monoclinic zirconium oxide, complex formed by Ge substituting for Zr and Ge substituting for Zr (GeZr–GeZr), charge -2, atom: Ge with 6 O at 1.86 to 2.25 Å, part of the defect | HSE06 ΔSCF on r2SCAN geometries (remark: such values missed their lab check) | Ge 2p core-level shift with respect to Ge_Zr in the 0 charge state -0.42 eV
coherently strained Si0.5Ge0.5 on (001) silicon, Ge atom (bonded to 1 Si at 2.40 Å and 2 Ge at 2.44 to 2.58 Å; 2.1 Å from the defect's centre; 6.3 Å into the Si0.5Ge0.5 from the interface) at a Si vacancy (charge 0; 4.9 Å into the Si0.5Ge0.5 from the interface) in a stack | PBEsol ΔSCF on HSE06 geometries (remark: atoms' shifts narrowly missed their lab check; one small model of the interface) | Ge 2p CLS vs. the same atom with the defect absent -0.19 eV | Ge 2p ΔBE, initial-state part (with defect minus without, same atom) 0.05 eV | screening part of the defect-induced Ge 2p core-level shift (same atom, with vs. without the defect) -0.24 eV
Ge(001) with an overlayer of GeO2, Ge atom (bonded to 4 Ge at 2.48 to 2.59 Å; 1.3 Å into the Ge from the interface) in a stack | HSE06 ΔSCF (remark: atoms' shifts narrowly missed their lab check; one small model of the interface) | germanium 2p binding energy minus its average over the interior of the Ge layer 0.25 eV
wurtzite aluminium nitride, complex formed by Ge substituting for Al and Y substituting for Al (GeAl–YAl), charge +1, atom: Ge with 4 N at 1.84 to 1.89 Å, part of the defect | HSE06 ΔSCF on r2SCAN geometries (remark: such values missed their lab check) | Ge 2p core-level shift with respect to Ge_Al in the +1 charge state -0.09 eV
hexagonal La2O3 (P-3m1), Ge on La's site next to Ge on La's site, charge 0, atom: Ge with 4 O at 1.76 to 1.82 Å, part of the defect | HSE06 ΔSCF on r2SCAN geometries (remark: such values missed their lab check) | Ge 2p core-level shift with respect to Ge_La in the +1 charge state -0.20 eV
SiO2/Si0.5Ge0.5(001) strained to Si, Ge atom (bonded to 2 Si at 2.36 to 2.37 Å and 2 Ge at 2.39 to 2.42 Å; 2.7 Å from the defect's centre; 7.8 Å into the Si0.5Ge0.5 from the interface) at interstitial H (charge -1; 7.9 Å into the Si0.5Ge0.5 from the interface) in a stack | r2SCAN ΔSCF on HSE06 geometries (remark: atoms' shifts narrowly missed their lab check; one small model of the interface; the alloy is an ordered stand-in) | Ge 2p core-level shift relative to the mean binding energy inside defect-free Si0.5Ge0.5 -0.50 eV